Simulation summary

According to r2SCAN+rVV10, rock-salt HoN (100) covered by cubic ZrC (100) (remark: this method failed a lab check: work of separation) has a work of separation of 3.22 J/m².

According to r2SCAN+rVV10, trigonal SrZn2P2 (0001) covered by cubic GaAs (111)A, lattice match 2 has a work of separation of 0.978 J/m², a shortest distance across of 2.57 Å and an interface dipole of -0.198 eV.

According to r2SCAN+rVV10, tetragonal Zr2Ni (110) covered by tetragonal V5Si3 (101) has a work of separation of 4.44 J/m², a shortest distance across of 2.61 Å and a contact potential of 0.842 eV.

At the r2SCAN+rVV10 level, tetragonal Si3Ge (112) [diamond structure (110)] covered by cubic KBr (100) shows a work of separation of 0.193 J/m², a shortest distance across of 3.46 Å and an interface dipole of -0.483 eV.

According to r2SCAN+rVV10, tetragonal BiOCl (001) covered by L12 VIr3 (100) (remark: this method failed a lab check: work of separation) has a work of separation of 1.11 J/m².

According to r2SCAN+rVV10, cubic Ge (110) covered by β-YSF (10-10) has a work of separation of 0.789 J/m², a shortest distance across of 2.30 Å and an interface dipole of -0.0254 eV.

At the r2SCAN+rVV10 level, orthorhombic Hf3AlN (001) covered by hexagonal TaSi2 (0001) shows a work of separation of 3.63 J/m², a shortest distance across of 2.52 Å and a contact potential of 0.516 eV.

According to r2SCAN+rVV10, P63/mmc Dy(0001) on R-3c AlF3(0001) (remark: this method failed a lab check: work of separation) has a work of separation of 2.21 J/m².